low-density amorphous InGaZnO<sub>4</sub> (5.24 g/cm³), Ga atom (neighbours O at 1.81, 1.82 and 1.85 Å; nearest metal Ga at 3.12 Å; 1.74 Å from the defect) with the most spin in its sphere at an O vacancy (charge +1; the missing O was bonded to 2 Ga and 2 Zn; nearest metals Ga at 1.7 Å, Ga at 1.9 Å, Zn at 2.5 Å, Zn at 3.3 Å and Zn at 3.7 Å) | HSE06 on r²SCAN geometries (remark: a learned potential made the glass; this form is never the stable one in HSE06) | s contribution to the local spin moment in the PAW sphere: 0.055 electrons | l = 1 projected spin population in the atom's PAW augmentation sphere: 0.082 electrons | atomic d spin population ρ<sub>d</sub> within the PAW radius: 0.014 electrons